compound & symmetry & theory & result \\
\hline
Cs$_2$ReBr$_6$ & Fm$\bar{3}$m & GGA-PBE & crystal density 4.54 g/cm^3; energy above the lowest-energy combination of other phases -60 meV per atom; E$_{coh}$ 3.01 eV/atom \\
ScCoSn & Imm2 & r²SCAN & crystal density 6.49 g/cm^3; energy above the lowest-energy combination of other phases 89 meV per atom; E$_{coh}$ 4.38 eV/atom; total density of states (TDOS) at E$_F$ 0.45 per eV per atom \\